Calculated properties

NbCr8 in I4/mmm, No. 139
functional: PET-OMat-S (machine-learned potential)
elastic constant C44: 79.94 GPa
Poisson's ratio (Hill average): 0.293
longitudinal speed of sound in a polycrystal: 6.668 km/s
transverse speed of sound in a polycrystal: 3.606 km/s
elastic Debye temperature: 518.4 K

PtLi7 in Fm-3m, No. 225
functional: vdW-DF-cx
density of states within about 0.2 eV of the Fermi level: 0.349 states/eV per atom

Mo2Ta2S5Te3 in P3m1, No. 156
functional: DFT-HSE06
remark: doubtful
density of states within about 0.4 eV of the Fermi level: 0.211 states/eV per atom
spin polarisation near the Fermi level: -33.62 %

L12 TiPd3 in Pm-3m, +2.4% biaxial strain in the (111) plane
functional: MEAM (force field)
energy relative to the unstrained cell: 13.71 meV/atom
mean in-plane stress, positive in tension: 5.759 GPa